Calculated properties

## TiV9O25 (P2_1/m)
r²SCAN+U results
density: 3.45 g/cm³
energy above competing phases: 60 meV/atom

## Ba3ScPt2Zn2O3 (P4/nmm)
r²SCAN results
density: 7.68 g/cm³
energy above competing phases: 38 meV/atom
cohesive energy: 4.99 eV/atom
states at Fermi level: 0.11 per eV per atom

## KNb3Cl8 (P3m1)
r²SCAN+rVV10 results
density: 3.23 g/cm³
energy above competing phases: 73 meV/atom
cohesive energy: 4.31 eV/atom

## PtSnSi (F-43m)
r²SCAN results
density: 9.69 g/cm³
energy above competing phases: 171 meV/atom
cohesive energy: 4.82 eV/atom
states at Fermi level: 0.30 per eV per atom

## LiTi2CO2 (Cmc2_1), no spin
r²SCAN results
density: 4.22 g/cm³
cohesive energy: 6.29 eV/atom
states at Fermi level: 0.202 per eV per atom

## RbW2O5 (Pnma)
r²SCAN results
density: 7.43 g/cm³
energy above competing phases: 212 meV/atom
cohesive energy: 5.90 eV/atom
states at Fermi level: 0.07 per eV per atom

## Ti2Nb3O7(PO4)3 (P2/c)
r²SCAN results
density: 4.08 g/cm³
energy above competing phases: 64 meV/atom
cohesive energy: 6.21 eV/atom

## half-Heusler ZrNiGe
r²SCAN+rVV10 results
density: 7.42 g/cm³
energy above competing phases: -83 meV/atom
cohesive energy: 5.84 eV/atom